PET-OMat-S+D3(BJ) (machine-learned potential) gives Zn substituting for Ga (site 4 of 5) in AlGa5NP5 (#6) (1 in every 10 substituted) a substitution energy E_sub of 0.92 eV.

DFT-LDA gives a neutral Al vacancy (next to 1 Ga and 3 Te) in ordered Ga0.75Al0.25Te0.25Se0.75 (#156) (64-atom supercell, referenced to the pure elements) (remark: doubtful: it includes the strain energy of another functional's geometry) an energy of formation of 2.13 eV.

GGA-PBEsol predicts that BeHfSi (#194) has a formation energy of -0.70 eV per atom.

HISS gives the (100) surface plane of P4SY5 (#87) (t_film = 8.8 Å) a calculated band gap of 0.00 eV.

GGA-PBEsol predicts that C2GePbSi2Sn2 (#5) (remark: doubtful: it relaxed to a cell whose proportions differ from the given one's by over 8%) has a V/N of 19.2 Å³ per atom.

WC gives the (10-10) surface plane of AgCu2Sb2Sr (#164) (t_film = 3.8 Å) a density of states N(E) averaged over approximately E_F ± 0.2 eV of 0.467 states/eV per atom.

r²SCAN gives the (100) surface plane of ordered CdS0.5Se0.5 (#59) (t_film = 9.7 Å) a workfunction of 5.09 eV.

r²SCAN+SOC predicts that Br substituting for Te (5-fold site) in Sc3Te4 (#65) (1 in every 16 substituted) (remark: doubtful: it includes the strain energy of another functional's geometry) has a substitution energy E_sub of 0.13 eV.

HISS gives zinc-blende AsGa a calculated maximum gap around the Fermi energy of 1.730 eV and a calculated highest occupied to lowest unoccupied eigenvalue gap of 1.730 eV. As measured, AsGa (F-43m) has a band gap of 1.42 eV (298 K, direct).

HSE predicts that IrO4Rb4 (#87) (remark: not the ground state) has a V/N of 21.6 Å³ per atom.

HSE06+D3 predicts that a 2D sheet of Ca2CdI6 (#162) (thickness 1 layer) has an energy of cleavage of 0.12 J/m2.

r²SCAN+D4+SOC gives the (101) surface plane of BrSbSr2 (#141) (t_film = 5.8 Å) an ionization energy of 3.09 eV.

DFT-LDA gives the (100) surface plane of AsRh (#62) (t_film = 5.6 Å) (remark: doubtful: it includes the strain energy of another functional's geometry) a γ_surf of 1.95 J/m2.

GGA-PBEsol gives MnNb3Se6 (#182) a density of states N(E) averaged over approximately E_F ± 0.4 eV of 0.408 states/eV per atom, a spin polarization near E_F of 50.12 % and a largest on-site spin moment of 3.711 Bohr magnetons.

r²SCAN+D3(BJ)-ATM+SOC predicts that Al5Sc2Zr (#139) (remark: doubtful: it includes the strain energy of another functional's geometry) has a formation energy of -0.51 eV per atom.

HSE predicts that AgAu2Pd3Sn8 (#6) (remark: doubtful: it includes the strain energy of another functional's geometry) has a formation energy of -0.31 eV per atom.

GGA-PBEsol predicts that CaAlGeO4F (C2/c) has a conduction-band effective mass of 0.43 m_e.

r²SCAN gives a (010) surface slab of AsNbP2Ta2 (t_film ≈ 15 Å, surface ∥ parent {10-10}_hex) a density of states N(E) averaged over approximately E_F ± 0.2 eV of 0.306 states/eV per atom.

r²SCAN gives a neutral Al vacancy (next to 10 Al and 2 Ti) in Al6Ti (#12) (56 atoms per supercell) a mean outward NN displacement Δr around the defect of -0.015 Å and a displacement d_max of the most displaced host atom of 0.051 Å.

HSE06+D3(BJ) predicts that Se substituting for Mo in 3R-MoS2 (#160) (1 in every 12 substituted) (remark: doubtful: it includes the strain energy of another functional's geometry) has a substitution energy E_sub of 6.78 eV.

GGA-PBEsol predicts that the (100) surface plane of S3SnSr2 (#15) (t_film = 12.6 Å) has a γ_surf of 0.78 J/m2.

HSE gives the (110) surface of cubic Rb3Bi (Fm-3m) (12.6 Å film) a ⟨d_NN⟩ of 3.787 Å, a height difference between the highest and lowest nuclei in the film of 10.67 Å and a smallest interatomic separation of 3.726 Å.

r²SCAN+D3(BJ) predicts that the (100) surface plane of As2SeSiY4 (#119) (t_film = 11.5 Å) has a workfunction of 3.84 eV.

r²SCAN+rVV10 gives Co2Ni4Pt3 (#12) a magnetic moment of 0.93 μ_B/atom.

GGA-PBEsol predicts that a (110) surface slab of Au3SbSn2 (film thickness ~13 Å, plane indexed on the ordered lattice, In replacing the outermost Sn atoms) has a density of states N(E) averaged over approximately E_F ± 0.2 eV of 0.381 states/eV per atom.

GGA-PBEsol predicts that ordered Sr0.8Ca0.2S (#139) has an elastic stiffness constant C13 of 19.28 GPa, an elastic stiffness constant C33 of 125.4 GPa, an elastic stiffness constant C44 of 27.21 GPa, a VRH Poisson's ratio of 0.232, a polycrystalline longitudinal sound velocity of 5.363 km/s and a shear sound speed (polycrystalline) of 3.168 km/s.

optB86b-vdW gives the (100) surface plane of Mo3Ta4 (#12) (t_film = 5.1 Å) a calculated band gap of 0.00 eV.

HSE predicts that a neutral Ru vacancy in GeRuTi (#62) (24-atom supercell, referenced to the pure elements) (remark: doubtful: it includes the strain energy of another functional's geometry) has an energy of formation of 2.35 eV.

HSE gives a neutral Mg vacancy in Mg2Ga5 (I4/mmm) (28-atom cell) a density of states N(E) averaged over approximately E_F ± 0.4 eV of 0.261 states/eV per atom.

r²SCAN+D3(BJ)-ATM predicts that ScPd6Sb (P4/mmm) has a density of states N(E) averaged over approximately E_F ± 0.4 eV of 0.390 states/eV per atom.

r²SCAN gives Ni2PtSi3 (#160) a formation energy of -0.39 eV per atom.

PET-OMAD-S (machine-learned potential) gives a neutral W-on-Te antisite (next to 2 Mo and 1 W) in ordered W0.25Mo0.75Se1.5Te0.5 (#6) (24-atom supercell, referenced to the pure elements) (remark: doubtful: it includes the strain energy of another functional's geometry) an energy of formation of 4.79 eV.